Calculated properties

PBEsol on HSE06 geometries predicts that Tc incorporated on the Hf sublattice in m-hafnia (charge -1, spin 1, about C1 symmetry, nucleus: Tc with 6 O at 2.00 to 2.23 Å, part of the defect and with the most spin) (remark: transition-metal guests' couplings missed their lab check; the orbital term is left out, and may be large) has an A_iso(⁹⁹Tc) of -232 MHz and a technetium-99 anisotropic hyperfine coupling b (A∥ = a + 2b) of 73.6 MHz.